DFT results

According to MS-B86bl, substitutional Pd on the Cu site in MgHfCu$_{4}$ in F$\bar{4}$3m, no. 216 (site fraction 1/16) (remark: doubtful: it includes the strain energy of another functional's geometry) has an energy of substitution of -0.80 eV.

According to GGA-PBEsol, Ta5V2C7 in R-3m has a C$_{33}$ of 563.8 GPa, a C$_{44}$ of 258.5 GPa and a ν (Hill average) of 0.228.

According to PET-OMat-S (machine-learned potential), a neutral Mg interstitial in Mg5Rh4In in P4/mmm (40-atom cell, from the pure elements) has an E$_{form}$ of 2.64 eV.

At the r2SCAN+rVV10 level, Mo$_{2}$O$_{2}$ICl$_{7}$ in P1, no. 1 (remark: doubtful: the cell and its end members may not have kept one structure) shows an excess enthalpy over a mechanical mixture of I4 MoOCl$_{4}$ and I4 MoOI$_{4}$ of 6.026 meV per atom.